Calculated properties

* Sr16V8O31 in P1: r²SCAN+U enthalpy of formation -2.98 eV atom⁻¹
* Mg₄HgS₅ in R3m: DFT-r2SCAN weight loss as sulfur in the first decomposition step 7.0 %
* MoCoP in Pnma: DFT-r2SCAN (remark: the magnetic order is undecided) magnetic moment 0.05 μB/atom
* SrLa₂Sc₂O₇ in I4/mmm: DFT-HSE06 Young's modulus E from the HSE06 hybrid functional 196 GPa, G_HSE06 77 GPa, volumetric elastic modulus 148.3 GPa
* CoIr5 in Cmmm, (131) surface: DFT-r2SCAN work function Φ 5.37 eV
* La₂Rh₇ in R3̄m: DFT-r2SCAN crystal density 10.34 g/cc, decomposition energy (negative if stable) 10 meV/atom, cohesive energy (E_coh) 5.59 eV atom⁻¹, D(EF) 0.92 per eV per atom
* MgMo₂O₄ in Fd3̄m, u: 3.8, j: 0.4, bands: r2scan, kelvin: 600: r²SCAN+DMFT on the frontier bands at 600 K with U = 3.8 eV and J = 0.4 eV instantaneous local magnetic moment along one axis from DMFT on the frontier bands 2.9 μB
* Fe4AlGe in P3m1, double counting: fixed, bands: pbesol, kelvin: 600: PBEsol+DMFT at 600 K with a fixed double counting magnetic-ion character at the poorer band edge in DMFT, set to 0 if gapless or if a wide band determines the gap 0.00 %, average long-lived magnetic moment of the Fe atoms from DMFT 1.24 μB
* CuMg₂O₃ in Immm: r²SCAN+U calculated smallest direct band-gap energy Eg,dir 1.33 eV
* CaNdNiO₄ in I4mm: DFT-r2SCAN shear modulus G 88 GPa, Young's modulus E 225 GPa
* Ti₃ZnO in Cmcm: DFT-r2SCAN enthalpy of formation -1.30 eV atom⁻¹
* TlGe₃SbTe₅ in R3m: r²SCAN+rVV10 crystal density 6.69 g/cc, decomposition energy (negative if stable) 26 meV/atom, cohesive energy (E_coh) 3.10 eV atom⁻¹